First-principles data

Crystal  Symmetry  Case  Functional  Remark  γ_surf [J/m2]
AgO  P42/mmc  (101) surface, 8.3 Å film  r²SCAN+D3(BJ)  doubtful: it includes the strain energy of another functional's geometry  0.8
TaN  P63/mmc  (10-10) surface, 7.7 Å film  MACE-MPA-0 (machine-learned potential)  -  1.9
NaSrAs  P-62m  (10-10) facet, 13.5 Å film  MACE-MPA-0 (machine-learned potential)  -  0.7
GaBAs2  R3m  (11-20) surface, 3.7 Å film  PBEsol  -  0.5